When Ag2 S2 Sn1 Te2 Zn1 in Fmm2, orthorhombic is calculated with DFT-HSE06, the theoretical gap between the highest occupied and lowest unoccupied levels is 0.195 eV.
When In3 Ir2 Ti3 in P-62m, hexagonal is calculated with DFT-PBEsol, the volume is 17 Å³ per atom.
When Mg8 O2 S3 Se1 Te2 in Pmm2, orthorhombic is calculated with HSE12s, the theoretical E<sub>g</sub> is 0.7 eV.
We ran DFT (LDA) on ferroelectric α-potassium tetrabromozincate and found that its theoretical maximum bandgap in the neighbourhood of the Fermi energy is 3.467 eV and its theoretical gap between the highest occupied and lowest unoccupied levels is 3.467 eV.
When a substitutional P impurity at the Te site (site 3 of 3) in Hf2 Se3 Te3 Ti1 in P3m1, trigonal (site fraction 1/12) is calculated with HSE06+D3(BJ), the electronic density of states near the Fermi level (within about 0.4 eV) is 0.116 states/eV per atom.
When a sheet of W2Mo3Se10 in Cm (1 layer) is calculated with rVV10, the cleavage energy E<sub>cl</sub> is 0.5 J m-2.
We ran r2SCAN+SOC on Ba2 Nb1 O6 Tb1 in I4/m, tetragonal and found that its max. atomic spin moment m<sub>s</sub> is 5.762 μ_B and its largest absolute orbital contribution to an atom's magnetic moment is 0.366 μ_B.
When the (100) face of Fe2 Na2 O1 Se2 in I4/mmm, tetragonal (4.0 Å thick film) is calculated with DFT-PBEsol, the total magnetic moment per atom is 1.1 μB/atom.
When I substituting for Te in Sc6CrTe2 in P-62m (1 in 6) is calculated with DFT-r2SCAN, the energy of substitution is 1.5 eV.
We ran DFT-HSE06 on a substitutional Cr impurity at the Mo site in Mo1 Nb2 Si2 in P4/mbm, tetragonal (site fraction 1/6) and found that its energy of substitution is 0.5 eV.
We ran DFT-r2SCAN on the (10-10) surface of Ti6BP2 in P-62m (22.6 Å film) and found that its surface energy γ is 2.4 J m-2.
When the (11-20) face of As1 B3 P2 in P3m1, trigonal (6.5 Å thick film) is calculated with DFT-r2SCAN, the EA is 5.0 eV.